DFT results

Q: What does r²SCAN give for a Zn atom (bonded to 4 O; 3.31 Å from the defect) at an O vacancy (charge 0; the missing O was bonded to 1 In, 1 Ga and 2 Zn; nearest metals Zn at 1.4 Å, Zn at 1.7 Å, In at 2.3 Å, Ga at 2.7 Å and Ga at 3.1 Å) in a-InGaZnO4 obtained at a quenching rate of 3 K ps⁻¹ (remark: such values missed their lab check; a learned potential made the glass; includes a lasting rearrangement of the glass)?
A: The quadrupole coupling C_Q of ⁶⁷Zn is -26.9 MHz and the field-gradient asymmetry η is 0.72.